Relaxed structures from a DFT study of an ordered monolayer of the alkyne C12H5F17 (R-C≡CH → RCC* + ½ H2, R = 1H,1H,2H,2H-perfluorodecyl) on bare Ir(111)

They can include metastable forms, forms that only their symmetry keeps from distorting, and reference structures, such as a clean host or a free molecule. Many lattices were held, and may come from another functional. Learned potentials proposed many of the starting structures, and made any amorphous part.

A slab (24 C, 34 F, 8 H and 40 Ir atoms), relaxed in rev-vdW-DF2 with the first 20 atoms held:
106
Lattice="1.3555 11.7386 0 -5.4218 0 0 0 0 42" pbc="T T F"
Ir -2.711 1.565 1
Ir 0 1.565 1
Ir -4.066 3.913 1
Ir -1.355 3.913 1
Ir -2.711 6.261 1
Ir 0 6.261 1
Ir -4.066 8.608 1
Ir -1.355 8.608 1
Ir -2.711 10.956 1
Ir 0 10.956 1
Ir -4.066 0.782 3.213
Ir -1.355 0.782 3.213
Ir -2.711 3.13 3.213
Ir 0 3.13 3.213
Ir -4.066 5.478 3.213
Ir -1.355 5.478 3.213
Ir -2.711 7.826 3.213
Ir 0 7.826 3.213
Ir -4.066 10.173 3.213
Ir -1.355 10.173 3.213
Ir -2.721 0.016 5.418
Ir -0.007 0.017 5.418
Ir -4.07 2.354 5.425
Ir -1.359 2.355 5.411
Ir -2.72 4.701 5.433
Ir -4.072 7.045 5.409
Ir -1.364 7.035 5.427
Ir -2.722 9.391 5.423
Ir -0.006 9.396 5.414
Ir -0.022 4.705 5.458
Ir -4.094 3.935 7.588
Ir -1.389 8.667 7.586
Ir -2.721 10.959 7.612
Ir -0.017 10.954 7.605
Ir 0.049 1.516 7.704
Ir -2.739 1.555 7.707
Ir -1.376 3.933 7.748
Ir -2.673 6.245 7.711
Ir -0.033 6.274 7.741
Ir -4.094 8.663 7.708
C -1.057 2.235 9.096
C -3.814 6.922 9.096
C -2.28 2.718 9.431
C 0.491 7.628 9.413
H -4.109 3.279 10.347
H -1.25 8.454 10.306
H 0.867 10.048 10.428
C -3.075 3.036 10.648
C -0.229 8.157 10.608
H -2.263 5.052 10.788
C 0.505 9.369 11.222
H -3.128 2.119 11.264
F -1.357 10.852 11.329
H -0.33 7.351 11.353
C -2.478 4.199 11.453
H -4.047 9.037 11.81
H -1.54 3.899 11.946
F -4.595 5.202 11.896
C -0.443 10.155 12.107
F -0.565 0.442 12.263
C -3.469 4.653 12.505
F -2.453 6.775 12.688
F -1.182 9.296 12.896
C 0.267 11.183 13.049
F -3.915 3.584 13.25
C -2.876 5.724 13.469
F -3.094 0.643 13.573
F -4.122 10.533 13.67
F 0.572 6.965 13.963
F -1.782 5.164 14.073
C -1.995 0.077 14.166
F -1.009 2.245 14.229
C -3.829 6.285 14.579
F -2.667 8.329 14.861
C -1.303 1.185 15.041
F -1.045 10.808 14.986
F -4.349 5.233 15.267
F -0.138 0.679 15.545
C -3.144 7.279 15.587
F -3.191 2.472 15.736
F 0.397 8.645 16.108
C -2.174 1.717 16.246
F -2.098 6.653 16.205
F -0.619 3.505 16.577
C -4.094 7.842 16.703
F -2.708 0.669 16.933
F -2.383 9.453 17.216
C -1.363 2.592 17.268
F 0.687 6.811 17.321
F -2.899 4.381 17.647
C -3.329 8.667 17.807
F 0.72 10.614 17.864
F -0.522 1.778 17.971
C -2.258 3.368 18.294
F -2.709 7.787 18.648
C -4.266 9.591 18.652
F -3.192 2.522 18.821
F -0.413 4.718 19.045
F 0.08 8.865 19.08
C -1.468 3.997 19.491
F -2.466 10.891 19.573
C -3.6 10.236 19.913
F -2.299 4.818 20.171
F -1.023 3.041 20.333
F 0.951 11.123 20.446
F -3.308 9.304 20.844

A slab (24 C, 34 F, 8 H and 40 Ir atoms), relaxed in rev-vdW-DF2 with the first 20 atoms held:
106
Lattice="1.3555 11.7386 0 -5.4218 0 0 0 0 42" pbc="T T F"
Ir -2.711 1.565 1
Ir 0 1.565 1
Ir -4.066 3.913 1
Ir -1.355 3.913 1
Ir -2.711 6.261 1
Ir 0 6.261 1
Ir -4.066 8.608 1
Ir -1.355 8.608 1
Ir -2.711 10.956 1
Ir 0 10.956 1
Ir -4.066 0.782 3.213
Ir -1.355 0.782 3.213
Ir -2.711 3.13 3.213
Ir 0 3.13 3.213
Ir -4.066 5.478 3.213
Ir -1.355 5.478 3.213
Ir -2.711 7.826 3.213
Ir 0 7.826 3.213
Ir -4.066 10.173 3.213
Ir -1.355 10.173 3.213
Ir -2.717 0.002 5.408
Ir -1.367 2.348 5.423
Ir -4.072 2.353 5.413
Ir -2.718 4.712 5.419
Ir -0.01 4.711 5.418
Ir -1.359 7.049 5.425
Ir -4.07 7.051 5.411
Ir -0.009 9.397 5.433
Ir 1.347 11.731 5.427
Ir -2.733 9.401 5.458
Ir -0.033 1.624 7.587
Ir -4.084 3.911 7.604
Ir -1.365 3.917 7.612
Ir -1.385 8.631 7.587
Ir -2.737 1.621 7.707
Ir -2.663 6.212 7.704
Ir -0.028 6.252 7.705
Ir -4.087 8.629 7.748
Ir 0.036 10.941 7.71
Ir -2.745 10.97 7.742
C -3.771 6.932 9.095
C -1.108 11.619 9.095
C -3.577 0.591 9.412
C 0.427 7.411 9.431
H 0.101 1.427 10.286
H -1.41 7.962 10.332
H -3.181 3.003 10.423
C -4.303 1.128 10.599
C -0.376 7.733 10.641
H 0.423 9.754 10.761
C -3.572 2.34 11.216
H -4.414 0.325 11.346
F 0.005 3.85 11.252
H -0.423 6.822 11.266
C 0.204 8.91 11.436
H -2.722 2.006 11.831
F -1.923 9.912 11.843
H -4.284 8.622 11.944
C -4.534 3.152 12.063
F -3.297 5.174 12.228
C -0.8 9.376 12.47
F 0.197 11.509 12.619
F 0.115 2.313 12.841
C -3.838 4.183 13.01
F -1.25 8.319 13.229
C -0.216 10.467 13.417
F -0.427 5.39 13.493
F -2.817 3.534 13.653
F -2.188 11.719 13.902
F 0.883 9.922 14.025
C -4.761 4.827 14.108
F -3.796 7.002 14.161
C -1.168 11.04 14.523
F -1.352 1.342 14.786
F 0.239 3.828 14.93
C -4.074 5.941 14.979
F -1.692 9.996 15.219
C -1.834 0.3 15.52
F -2.903 5.447 15.477
F -0.561 7.19 15.689
F -3.687 1.708 16.042
F 0.566 11.413 16.141
C 0.483 6.467 16.191
F -3.426 8.299 16.474
C -2.777 0.88 16.636
F -0.01 5.413 16.898
F -1.048 2.467 17.147
C -4.134 7.376 17.188
F -2.088 11.601 17.249
F -0.275 9.14 17.571
C -1.994 1.683 17.741
F -3.331 3.652 17.85
F -3.26 6.592 17.885
C 0.39 8.143 18.219
F -1.371 0.785 18.561
C -2.906 2.606 18.613
F -0.523 7.286 18.763
F -3.195 9.521 18.935
F -3.992 1.893 19.038
C -4.236 8.794 19.401
F -1.079 3.868 19.53
C -2.211 3.213 19.877
F 0.353 9.614 20.08
F -3.772 7.852 20.248
F -3.062 4.092 20.452
F -1.908 2.255 20.778

A slab (24 C, 34 F, 8 H and 40 Ir atoms), relaxed in rev-vdW-DF2 with the first 20 atoms held:
106
Lattice="-8.1328 -4.6954 0 1.3555 -7.0432 0 0 0 42" pbc="T T F"
Ir -6.777 -10.174 1
Ir -5.422 -7.826 1
Ir -2.711 -7.826 1
Ir -6.777 -5.478 1
Ir -4.066 -5.478 1
Ir -1.355 -5.478 1
Ir -5.422 -3.13 1
Ir -2.711 -3.13 1
Ir 0 -3.13 1
Ir -1.355 -0.783 1
Ir -6.777 -8.608 3.213
Ir -4.066 -8.608 3.213
Ir -5.422 -6.261 3.213
Ir -2.711 -6.261 3.213
Ir 0 -6.261 3.213
Ir -6.777 -3.913 3.213
Ir -4.066 -3.913 3.213
Ir -1.355 -3.913 3.213
Ir -2.711 -1.565 3.213
Ir 0 -1.565 3.213
Ir -6.772 -11.726 5.431
Ir -5.427 -9.4 5.432
Ir -6.783 -7.037 5.447
Ir -4.076 -7.035 5.413
Ir -1.357 -7.03 5.425
Ir -5.428 -4.697 5.4
Ir -2.717 -4.705 5.435
Ir -0.002 -4.695 5.402
Ir -4.066 -2.352 5.419
Ir -1.358 -2.351 5.407
Ir -5.397 -7.833 7.602
Ir -2.709 -7.826 7.613
Ir -2.718 -3.092 7.603
Ir -1.364 -0.819 7.615
Ir -4.062 -10.119 7.687
Ir -6.821 -5.507 7.704
Ir -1.379 -5.505 7.698
Ir -0.02 -3.075 7.717
Ir -6.753 -10.176 7.761
Ir -3.999 -5.524 7.788
C -5.589 -4.627 9.008
C -0.144 -4.586 9.044
C -4.422 -4.977 9.64
C 0.841 -5.307 9.663
H -2.725 -2.922 10.729
H -5.812 -10.79 10.947
C -6.897 -10.597 10.949
H 0.77 -6.909 10.981
H -2.839 -5.362 10.996
C -3.796 -4.82 10.961
H -4.468 -2.726 11.026
C -3.583 -3.322 11.298
F -7.019 -7.517 11.66
H -4.473 -5.272 11.711
F -5.209 -8.705 12.136
C 0.809 -5.142 12.21
H -0.262 -4.891 12.19
C -6.549 -8.549 12.449
F -2.425 -7.876 12.657
C -3.342 -3.175 12.782
F -1.669 -1.491 12.771
H 0.979 -5.798 13.077
F -2.337 -4.036 13.185
C -2.936 -1.737 13.245
F -4.482 -3.538 13.476
F -6.762 -5.759 13.777
F -4.743 -6.67 13.893
C -6.634 -8.129 13.952
F 0.173 -3.43 14.299
C -6.022 -6.749 14.366
F -6.003 -9.114 14.663
F -1.583 -6.188 14.681
C -1.622 -8.567 14.804
F 0.35 -7.237 14.988
F -2.932 -8.586 15.184
C -0.976 -7.232 15.321
F -2.326 -2.565 15.396
F -6.19 -4.146 15.82
C -6.002 -6.522 15.928
F -4.154 -5.027 15.964
F -7.282 -6.662 16.388
C -5.445 -5.132 16.396
F -5.222 -7.484 16.494
C -1.086 -7.018 16.878
F -1.245 -4.634 16.859
F 0.785 -5.528 16.965
F -2.4 -7.081 17.238
C -0.506 -5.65 17.393
F -0.407 -8.029 17.492
F -4.388 -9.592 17.882
C -5.462 -4.922 17.957
F -3.668 -3.339 17.976
F -6.743 -5.069 18.409
C -4.948 -3.516 18.42
F -4.678 -5.876 18.538
F -6.967 -8.458 19.005
C -0.514 -5.492 18.954
F -0.936 -3.123 19.1
F -1.776 -5.71 19.426
F 0.33 -6.411 19.503
C -0.063 -4.082 19.472
C -4.935 -3.281 19.967
F -3.102 -9.079 20.195
F -4.826 -10.411 20.479
F -4.137 -4.171 20.595
F -0.016 -4.123 20.822

A slab (40 Ir atoms), relaxed in rev-vdW-DF2 with the first 20 atoms held:
40
Lattice="-8.1328 -4.6954 0 1.3555 -7.0432 0 0 0 42" pbc="T T F"
Ir -6.777 -10.173 1
Ir -5.422 -7.826 1
Ir -2.711 -7.826 1
Ir -6.777 -5.478 1
Ir -4.066 -5.478 1
Ir -1.355 -5.478 1
Ir -5.422 -3.13 1
Ir -2.711 -3.13 1
Ir 0 -3.13 1
Ir -1.355 -0.783 1
Ir -6.777 -8.608 3.213
Ir -4.066 -8.608 3.213
Ir -5.422 -6.261 3.213
Ir -2.711 -6.261 3.213
Ir 0 -6.261 3.213
Ir -6.777 -3.913 3.213
Ir -4.066 -3.913 3.213
Ir -1.355 -3.913 3.213
Ir -2.711 -1.565 3.213
Ir 0 -1.565 3.213
Ir -5.423 -9.392 5.421
Ir -6.779 -7.044 5.422
Ir -4.068 -7.044 5.421
Ir -1.357 -7.044 5.421
Ir -5.423 -4.696 5.421
Ir -2.712 -4.696 5.421
Ir -0.002 -4.696 5.421
Ir -4.068 -2.348 5.421
Ir -1.357 -2.349 5.421
Ir -0.001 -0.001 5.421
Ir -6.777 -10.175 7.623
Ir -5.422 -7.828 7.623
Ir -2.711 -7.827 7.623
Ir -6.777 -5.48 7.624
Ir -4.067 -5.48 7.623
Ir -1.356 -5.48 7.623
Ir -5.422 -3.132 7.624
Ir -2.711 -3.132 7.624
Ir 0 -3.132 7.624
Ir -1.356 -0.785 7.623

A slab (12 C, 17 F, 4 H and 24 Ir atoms), relaxed in rev-vdW-DF2 with the first 12 atoms held:
57
Lattice="-1.3555 7.0432 0 -5.4218 0 0 0 0 42" pbc="T T F"
Ir -5.422 1.565 1
Ir -2.711 1.565 1
Ir -4.066 3.913 1
Ir -1.355 3.913 1
Ir -5.422 6.261 1
Ir -2.711 6.261 1
Ir -4.066 0.782 3.213
Ir -1.355 0.782 3.213
Ir -5.422 3.13 3.213
Ir -2.711 3.13 3.213
Ir -4.066 5.478 3.213
Ir -1.355 5.478 3.213
Ir -2.719 0.014 5.421
Ir -0.01 0.013 5.431
Ir -1.364 2.343 5.426
Ir -4.073 2.353 5.404
Ir -5.429 4.696 5.416
Ir -2.723 4.692 5.431
Ir -1.385 3.968 7.593
Ir -5.44 6.25 7.612
Ir -2.724 6.263 7.614
Ir -2.666 1.523 7.691
Ir -5.453 1.561 7.71
Ir -4.091 3.964 7.744
C -3.817 2.211 9.055
C -4.957 2.85 9.419
H -0.957 4.056 10.44
H -1.686 1.596 10.571
C -5.673 3.239 10.67
F -4.844 0.35 11.124
C -1.056 2.102 11.322
H -4.936 3.654 11.38
F -3.15 6.343 11.88
C -0.206 1.059 12.017
H -1.721 2.54 12.081
C -1.081 0.026 12.802
F -4.759 1.66 12.91
F -6.142 5.417 13.006
F -3.016 4.14 13.433
F -1.968 0.731 13.573
C -1.671 6.078 13.743
C -2.588 4.989 14.421
F -6.467 6.802 14.71
F -0.842 3.458 14.956
F -3.676 5.591 14.982
F -3.533 2.405 15.328
C -1.879 4.136 15.537
C -2.825 3.105 16.259
F -1.36 1.224 16.369
F -1.384 4.974 16.491
F -3.701 3.807 17.04
C -2.068 2.074 17.164
F -3.929 0.56 17.323
F -1.201 2.736 17.985
C -2.994 1.193 18.068
F -2.227 0.263 18.682
F -3.61 1.935 19.011

A slab (12 C, 17 F, 4 H and 24 Ir atoms), relaxed in rev-vdW-DF2 with the first 12 atoms held:
57
Lattice="-1.3555 7.0432 0 -5.4218 0 0 0 0 42" pbc="T T F"
Ir -5.422 1.565 1
Ir -2.711 1.565 1
Ir -4.066 3.913 1
Ir -1.355 3.913 1
Ir -5.422 6.261 1
Ir -2.711 6.261 1
Ir -4.066 0.782 3.213
Ir -1.355 0.782 3.213
Ir -5.422 3.13 3.213
Ir -2.711 3.13 3.213
Ir -4.066 5.478 3.213
Ir -1.355 5.478 3.213
Ir -1.348 2.343 5.416
Ir -4.066 2.355 5.411
Ir -5.423 4.695 5.414
Ir -2.709 4.691 5.431
Ir -6.773 7.038 5.418
Ir -4.077 7.031 5.436
Ir -5.416 1.535 7.603
Ir -2.694 1.583 7.614
Ir -2.695 6.294 7.6
Ir -4.031 3.866 7.695
Ir -1.395 3.874 7.705
Ir -5.41 6.337 7.787
C -5.449 4.505 9.011
C -5.188 5.696 9.647
H -2.842 1.118 10.221
C -4.768 6.189 10.969
C -3.39 0.675 11.077
H -4.414 1.081 11.055
H -3.762 5.768 11.164
H -5.429 5.746 11.738
F -1.791 3.258 11.844
F -1.363 0.735 12.311
C -2.7 1.105 12.347
F -3.965 3.135 12.278
C -2.733 2.643 12.631
F -3.267 0.469 13.439
F -2.771 5.296 13.528
C -2.472 3.002 14.132
F -6.17 4.656 14.18
C -2.088 4.498 14.402
F -1.448 2.232 14.594
F -3.611 2.708 14.829
F -0.163 0.025 15.235
C -2.44 4.949 15.862
F -3.789 5.126 15.913
C -1.734 6.276 16.324
F -2.089 3.953 16.727
F -2.259 0.636 16.794
F -5.955 5.949 16.875
F -5.194 1.977 17.179
C -1.186 0.046 17.39
C -0.36 1.175 18.096
F -2.98 6.228 18.357
F -1.201 1.918 18.85
F -4.831 0.656 18.9

A slab (12 C, 17 F, 4 H and 24 Ir atoms), relaxed in rev-vdW-DF2 with the first 12 atoms held:
57
Lattice="-1.3555 7.0432 0 -5.4218 0 0 0 0 42" pbc="T T F"
Ir -5.422 1.565 1
Ir -2.711 1.565 1
Ir -4.066 3.913 1
Ir -1.355 3.913 1
Ir -5.422 6.261 1
Ir -2.711 6.261 1
Ir -4.066 0.782 3.213
Ir -1.355 0.782 3.213
Ir -5.422 3.13 3.213
Ir -2.711 3.13 3.213
Ir -4.066 5.478 3.213
Ir -1.355 5.478 3.213
Ir -5.42 0.016 5.422
Ir -2.71 0.023 5.423
Ir -1.35 2.343 5.432
Ir -4.063 2.353 5.408
Ir -5.424 4.694 5.411
Ir -2.715 4.692 5.423
Ir -1.348 3.973 7.6
Ir -5.421 6.245 7.602
Ir -2.714 6.27 7.612
Ir -2.699 1.539 7.692
Ir -4.047 3.988 7.704
Ir -5.488 1.532 7.761
C -3.881 2.411 9.022
C -5.088 2.179 9.616
H -1.795 0.794 10.549
H -1.108 3.281 10.652
C -5.827 2.454 10.866
F -6.369 6.591 11.174
C -1.244 1.271 11.379
H -5.135 2.817 11.643
F -3.304 5.47 11.902
C -0.399 0.221 12.071
H -1.979 1.646 12.106
C -2.625 6.213 12.836
F -4.972 0.814 12.991
F -6.3 4.602 13.085
F -3.152 3.275 13.468
F -3.541 6.901 13.589
C -1.858 5.243 13.799
C -2.766 4.137 14.463
F -1.269 5.981 14.777
F -1.013 2.633 15.045
F -3.881 4.717 14.994
F -3.718 1.57 15.378
C -2.068 3.305 15.6
C -3.017 2.27 16.314
F -1.565 0.382 16.416
F -1.6 4.156 16.555
F -3.899 2.965 17.094
C -2.259 1.238 17.218
F -5.496 6.797 17.402
F -1.378 1.896 18.028
C -3.181 0.364 18.133
F -3.772 6.46 18.723
F -3.765 1.108 19.094

A slab (24 Ir atoms), relaxed in rev-vdW-DF2 with the first 12 atoms held:
24
Lattice="-1.3555 7.0432 0 -5.4218 0 0 0 0 42" pbc="T T F"
Ir -5.422 1.565 1
Ir -2.711 1.565 1
Ir -4.066 3.913 1
Ir -1.355 3.913 1
Ir -5.422 6.261 1
Ir -2.711 6.261 1
Ir -4.066 0.782 3.213
Ir -1.355 0.782 3.213
Ir -5.422 3.13 3.213
Ir -2.711 3.13 3.213
Ir -4.066 5.478 3.213
Ir -1.355 5.478 3.213
Ir -4.067 2.344 5.422
Ir -1.356 2.344 5.422
Ir -5.423 4.692 5.422
Ir -2.712 4.692 5.422
Ir -4.067 7.039 5.422
Ir -1.356 7.04 5.422
Ir -5.422 1.56 7.617
Ir -2.709 1.559 7.618
Ir -4.065 3.908 7.618
Ir -1.355 3.907 7.619
Ir -5.421 6.256 7.618
Ir -2.71 6.255 7.618

A slab (12 C, 17 F, 4 H and 28 Ir atoms), relaxed in rev-vdW-DF2 with the first 14 atoms held:
61
Lattice="-5.4218 -4.6954 0 1.3555 -7.0432 0 0 0 42" pbc="T T F"
Ir -4.066 -10.174 1
Ir -2.711 -7.826 1
Ir 0 -7.826 1
Ir -4.066 -5.478 1
Ir -1.355 -5.478 1
Ir -2.711 -3.13 1
Ir 0 -3.13 1
Ir -4.066 -8.608 3.213
Ir -1.355 -8.608 3.213
Ir -2.711 -6.261 3.213
Ir 0 -6.261 3.213
Ir -4.066 -3.913 3.213
Ir -1.355 -3.913 3.213
Ir 0 -1.565 3.213
Ir -2.715 -9.391 5.422
Ir -4.061 -7.047 5.42
Ir -1.357 -7.046 5.4
Ir -2.713 -4.697 5.42
Ir -0.013 -4.707 5.428
Ir -1.357 -2.338 5.431
Ir -0.007 -0.014 5.424
Ir -4.045 -10.163 7.614
Ir -4.09 -5.465 7.613
Ir -2.715 -3.167 7.613
Ir 0.007 -3.154 7.615
Ir -2.766 -7.849 7.701
Ir -1.361 -5.429 7.718
Ir 0.066 -7.867 7.797
C -1.518 -6.926 9.019
C -0.638 -7.78 9.644
H -0.522 -2.934 10.125
C -0.448 -8.426 10.955
H -5.062 -6.367 11.017
C -0.56 -2.277 11.017
H -1.363 -9.015 11.164
F 0.774 -4.868 11.291
H -0.414 -7.638 11.731
F -1.675 -4.018 12.182
C -0.586 -3.163 12.238
F -3.641 -7.908 12.377
C 0.693 -4.048 12.39
F -4.653 -4.33 12.814
F -0.725 -2.402 13.383
F -0.309 -5.814 13.625
C 0.747 -4.942 13.678
F -2.286 -9.649 13.787
C -3.362 -10.483 13.852
F -3.262 -5.969 14.337
F 0.609 -4.141 14.77
C -4.645 -4.225 15.217
F -0.323 -0.33 15.312
C -3.363 -5.113 15.396
F -2.272 -4.292 15.413
F -1.817 -7.64 15.9
F -3.307 -10.36 16.235
F -4.39 -6.855 16.68
C -3.352 -5.971 16.711
C -2.044 -6.803 16.937
F -0.975 -5.993 17.093
F -3.499 -5.15 17.79
F -2.197 -7.538 18.06

A slab (12 C, 17 F, 4 H and 28 Ir atoms), relaxed in rev-vdW-DF2 with the first 14 atoms held:
61
Lattice="-5.4218 -4.6954 0 1.3555 -7.0432 0 0 0 42" pbc="T T F"
Ir -4.066 -10.174 1
Ir -2.711 -7.826 1
Ir 0 -7.826 1
Ir -4.066 -5.478 1
Ir -1.355 -5.478 1
Ir -2.711 -3.13 1
Ir 0 -3.13 1
Ir -4.066 -8.608 3.213
Ir -1.355 -8.608 3.213
Ir -2.711 -6.261 3.213
Ir 0 -6.261 3.213
Ir -4.066 -3.913 3.213
Ir -1.355 -3.913 3.213
Ir 0 -1.565 3.213
Ir -2.703 -9.407 5.427
Ir -4.072 -7.065 5.426
Ir -1.355 -7.05 5.429
Ir -2.718 -4.703 5.42
Ir 0.004 -4.698 5.424
Ir -1.355 -2.359 5.397
Ir -0.007 -0.015 5.427
Ir -4.046 -10.194 7.619
Ir -2.748 -7.832 7.618
Ir -4.049 -5.492 7.618
Ir -1.359 -5.528 7.603
Ir -0.001 -7.762 7.706
Ir -2.73 -3.166 7.708
Ir 0.033 -3.184 7.763
C -1.39 -2.087 9.05
C -1.332 -3.393 9.425
H -3.633 -4.371 10.244
H -1.245 -5.239 10.511
C -1.52 -4.185 10.68
C -2.996 -4.07 11.097
H -3.246 -3.025 11.337
H -0.851 -3.78 11.462
F -0.15 -0.66 11.474
F -3.07 -6.266 12.025
C -3.373 -4.939 12.273
C -4.91 -4.841 12.564
F -3.871 -10.553 12.66
F -0.8 -8.551 13.039
F -2.681 -4.573 13.409
F 0.336 -2.196 13.762
C -0.01 -0.873 13.847
F -0.61 -6.534 13.95
C -0.214 -7.834 14.049
F -2.909 -8.862 14.568
F -4.817 -5.018 14.931
C -0.721 -8.402 15.425
F -1.712 -2.672 15.498
C -2.275 -8.289 15.633
F -2.606 -6.965 15.684
F 0.378 -4.668 16.13
F -0.121 -7.714 16.438
F -2.526 -10.308 16.898
C -2.807 -8.975 16.939
C -4.351 -8.838 17.165
F -4.707 -7.544 17.322
F -2.187 -8.423 18.022
F 0.745 -4.819 18.289

A slab (12 C, 17 F, 4 H and 28 Ir atoms), relaxed in rev-vdW-DF2 with the first 14 atoms held:
61
Lattice="-5.4218 -4.6954 0 1.3555 -7.0432 0 0 0 42" pbc="T T F"
Ir -4.066 -10.174 1
Ir -2.711 -7.826 1
Ir 0 -7.826 1
Ir -4.066 -5.478 1
Ir -1.355 -5.478 1
Ir -2.711 -3.13 1
Ir 0 -3.13 1
Ir -4.066 -8.608 3.213
Ir -1.355 -8.608 3.213
Ir -2.711 -6.261 3.213
Ir 0 -6.261 3.213
Ir -4.066 -3.913 3.213
Ir -1.355 -3.913 3.213
Ir 0 -1.565 3.213
Ir -2.714 -9.388 5.424
Ir -4.061 -7.046 5.419
Ir -1.357 -7.045 5.4
Ir -2.709 -4.697 5.422
Ir -0.01 -4.704 5.424
Ir -1.355 -2.339 5.428
Ir -0.007 -0.014 5.432
Ir -4.039 -10.154 7.613
Ir -4.079 -5.463 7.615
Ir -2.712 -3.161 7.616
Ir 0.01 -3.15 7.616
Ir -2.757 -7.851 7.716
Ir -1.362 -5.426 7.712
Ir 0.061 -7.865 7.766
C -1.492 -6.957 9.023
C -0.449 -7.578 9.66
H -0.453 -2.697 10.175
C 0.16 -7.843 10.974
H 1.075 -7.219 11.009
C -0.792 -2.282 11.143
F -4.275 -9.181 11.286
H -1.648 -2.884 11.485
F -3.945 -6.474 11.622
H -0.502 -7.512 11.79
C 0.351 -2.408 12.123
C 0.741 -3.884 12.451
F -4.019 -3.769 12.733
F -0.388 -4.526 12.891
F -2.419 -8.136 13.047
F 0.033 -1.778 13.312
C -3.547 -8.752 13.524
C -3.169 -10.237 13.869
F 1.124 -6.205 14.245
F -2.664 -5.461 14.269
F -2.325 -2.683 14.622
F -3.938 -8.132 14.672
C -3.458 -3.334 15.019
C -3.079 -4.81 15.395
F -1.145 -7.099 15.806
F -4.191 -5.429 15.887
F -0.802 -4.351 15.984
F -2.593 -9.782 16.144
C -1.94 -4.927 16.468
C -1.567 -6.391 16.878
F -2.618 -7.023 17.44
F -2.32 -4.273 17.604
F -0.56 -6.336 17.779
